DFT results

r²SCAN run on C (space group Fd-3m), Si on C's site, in its lowest form at each charge finished: relaxation volume in charge state 0 = 9.0 Å^3, strain derivative of the formation energy in charge state 0 under tensile biaxial strain in the (001) plane = -454 meV/%, ∂E_form/∂ε for [110] uniaxial loading with free lateral relaxation, tensile strain positive, charge 0 = -224 meV/%
HSE06 run on wurtzite ZnO (space group P63mc), interstitial O, in its lowest form at each charge (remark: not checked against measurements) finished: relaxation volume in charge state 0 = 11.2 Å^3, strain derivative of the formation energy in charge state 0 under tensile biaxial strain in the (001) plane = -125 meV/%, lowest slope of formation energy vs. tensile strain among defect orientations, uniaxial stress along [100], charge 0 = -46 meV/%, rate of change of the formation energy with uniaxial-stress tensile strain along [100], q = 0, highest value over orientations = -14 meV/%
r²SCAN run on rutile tin(IV) oxide (space group No. 136), fluorine at the oxygen position complexed with aluminum at the tin position (F_O–Al_Sn), lowest formation energy configuration for each q (remark: not checked against measurements) finished: relaxation volume in charge state 0 = -7.1 Å^3, strain derivative of the formation energy in charge state 0 under tensile biaxial strain in the (001) plane = 75 meV/%, ∂E_form/∂ε for [100] uniaxial loading with free lateral relaxation, tensile strain positive, charge 0 = 15 meV/%
r²SCAN run on β-Si3N4 (space group P63/m), interstitial Au, in the lowest form on its migration path (remark: not checked against measurements) finished: relaxation volume ΔV_rel of the -1 charge state, Fermi energy at the valence band edge = 5.5 Å^3, relaxation volume for q = -1, EF at the CBM = 3.2 Å^3
r²SCAN run on α-aluminum(III) oxide, copper at the aluminum position (Cu_Al), lowest formation energy configuration for each q (remark: not checked against measurements) finished: relaxation volume ΔV_rel of the -1 charge state, Fermi energy at the valence band edge = 5.1 Å^3, relaxation volume for q = -1, EF at the CBM = -2.9 Å^3
r²SCAN run on rhombohedral lanthanum aluminium oxide (space group No. 167), germanium at the aluminum position (Ge_Al), lowest formation energy configuration for each q (remark: rough, as the host's stress is far from linear; not checked against measurements) finished: relaxation volume ΔV_rel of the +1 charge state, Fermi energy at the valence band edge = 1.7 Å^3, relaxation volume for q = +1, EF at the CBM = 0.7 Å^3, gradient of formation energy against tensile biaxial strain, (001) plane, charge +1, p-type limit (EF at VBM) = -36 meV/%, strain coefficient of the formation energy for uniaxial stress along [100], tension positive, charge state q = +1, EF = VBM = -8 meV/%
r²SCAN run on Zr4Al3 (space group No. 191), antisite aluminum on the zirconium sublattice (Al_Zr), Wyckoff multiplicity 2, site symmetry -6m2 finished: relaxation volume in a 112-site supercell = -6.2 Å^3, Q_Bader(Al), antisite = -0.37 e
GGA-PBEsol run on wurtzite aluminium nitride, nitrogen vacancy complexed with carbon at the nitrogen position (V_N–C_N), in the lowest-energy configuration along its migration path (remark: a rival form or path lies close; not checked against measurements) finished: relaxation volume ΔV_rel of the +2 charge state, Fermi energy at the valence band edge = 11.6 Å^3, relaxation volume for q = +2, EF at the CBM = 24.8 Å^3
r²SCAN run on NiSi (nickel monosilicide) (space group No. 62), hydrogen interstitial (H_i) finished: relaxation volume in a 192-site supercell = 3.3 Å^3, distance from the point-defect atom to the closest nickel atom = 1.67 Å, Bader charge of the H defect atom = -0.29 e
DD-r²SCAN run on 3C-carborundum, phosphorus at the silicon position complexed with oxygen at the carbon position (P_Si–O_C), lowest formation energy configuration for each q (remark: the pair may not be bound; not checked against measurements) finished: relaxation volume ΔV_rel of the +2 charge state, Fermi energy at the valence band edge = -0.6 Å^3, relaxation volume for q = +2, EF at the CBM = -1.2 Å^3, gradient of formation energy against tensile biaxial strain, (001) plane, charge +2, p-type limit (EF at VBM) = 11 meV/%, minimum ∂E_form/∂ε over orientations, uniaxial tension along [110] with lateral relaxation, charge state +2, Fermi level at Ev = -63 meV/%, formation energy change per unit tensile strain under [110] uniaxial stress, highest value over orientations, q = +2, EF at the valence band maximum = 74 meV/%
r²SCAN run on Al (aluminium) (space group No. 225), oxygen interstitial (O_i) finished: relaxation volume in a 216-site supercell = 9.8 Å^3, distance from the point-defect atom to the closest aluminum atom = 1.87 Å
HSE06 run on diamond cubic elemental silicon, platinum interstitial (Pt_i), in the lowest-energy configuration along its migration path (remark: the same calculation in r2SCAN missed its lab check) finished: relaxation volume in charge state 0 = 13.7 Å^3